First-principles data

When Pb$_{2}$CdSnTe$_{4}$ (R3m) is calculated with HSE, the E$_{f}$ is -0.40 eV/atom.
We ran PET-OMat-S (machine-learned potential) on Sn$_{2}$S$_{3}$Te (C2/m) (remark: doubtful: it includes the strain energy of another functional's geometry) and found that its E$_{f}$ is -0.28 eV/atom.
When Zr$_{12}$C$_{6}$AsP$_{2}$Se$_{3}$ (P-62m) is calculated with r²SCAN, the E$_{f}$ is -1.33 eV/atom.
When Sc$_{2}$Pt$_{4}$AlSi (Amm2) is calculated with HSE (remark: doubtful: it includes the strain energy of another functional's geometry), the E$_{f}$ is -1.33 eV/atom.
When Sn$_{4}$S$_{5}$ (I4/m) is calculated with HSE (remark: doubtful: it includes the strain energy of another functional's geometry), the E$_{f}$ is -0.31 eV/atom.
We ran PET-MAD-S 1.6 (machine-learned potential) on Ta$_{2}$NbW$_{9}$ (Immm) and found that its E$_{f}$ is -0.06 eV/atom.
We ran SG4 on Rb$_{2}$CaSn (Cmcm) and found that its E$_{f}$ is -0.06 eV/atom.
We ran PET-OMat-S (machine-learned potential) on TiV5Mn4 (P4/mmm) and found that its E$_{f}$ is -0.24 eV/atom.
We ran SevenNet-0 (machine-learned potential) on Rh$_{8}$Pt (I4/mmm) and found that its E$_{f}$ is -0.01 eV/atom.
When Ti$_{4}$V$_{3}$C$_{3}$N$_{4}$ (R3m) is calculated with MACE-MPA-0 (machine-learned potential), the E$_{f}$ is -1.09 eV/atom.
When Al$_{5}$P$_{4}$Sb (I-4) is calculated with r2SCAN+rVV10 (remark: doubtful: it includes the strain energy of another functional's geometry), the E$_{f}$ is -0.60 eV/atom.
When Co3IrAl4 (Pmmm) is calculated with optB86b-vdW (remark: doubtful: it includes the strain energy of another functional's geometry), the E$_{f}$ is -0.69 eV/atom.